DFT results

DFT-PBE predicts that Li<sub>2</sub>Ag<sub>2</sub>Sn<sub>2</sub>Sb<sub>3</sub>As in #42 has a unit cell dimension a of 9.257 Å, a b-axis length of 9.419 Å, a cell parameter along the c axis of 12.48 Å, a ρ of 5.537 g cm⁻³, a mean NN distance of 2.719 Å and a min. Li–1NN distance of 2.735 Å. DFT-PBEsol gives CdZnO<sub>2</sub> in #115 a unit cell dimension a of 3.366 Å, a cell parameter along the c axis of 4.906 Å, a ρ of 6.268 g cm⁻³, a mean NN distance of 2.036 Å, a min. O–1NN distance of 1.985 Å and a longest O–neighbour distance in the first coordination sphere of 2.189 Å. DFT (LDA) predicts that InAl<sub>5</sub>N<sub>6</sub> in #156 ((0001) plane strained biaxially by -2.4%) has a unit cell dimension a of 3.076 Å, a cell parameter along the c axis of 15.56 Å, a ρ of 4.348 g cm⁻³, a mean NN distance of 1.885 Å, a min. Al–1NN distance of 1.854 Å and a longest Al–neighbour distance in the first coordination sphere of 1.881 Å. DFT-PBEsol gives RbLaAu4O8 in I-4 (-3.6% biaxial strain in the (001) plane) a unit cell dimension a of 6.057 Å, a cell parameter along the c axis of 10.45 Å, a ρ of 9.874 g cm⁻³, a mean NN distance of 2.078 Å, a min. Au–1NN distance of 1.991 Å and a longest Au–neighbour distance in the first coordination sphere of 2.008 Å.